{"compound": "Ru2CoNi2Al3", "space_group": "#160", "system": "neutral point defect v_Co, 32-atom cell", "method": "PBEsol+DMFT", "largest paramagnetic-state d-shell local moment at long times [Bohr magnetons]": 1.742, "max. instantaneous d moment [Bohr magnetons]": 1.957}
{"compound": "Zr3Mn2Au", "space_group": "P4/mmm", "system": "neutral Zr vacancy (14-fold site), 24-atom cell", "method": "PBEsol+DMFT", "largest paramagnetic-state d-shell local moment at long times [Bohr magnetons]": 1.772, "max. instantaneous d moment [Bohr magnetons]": 2.582}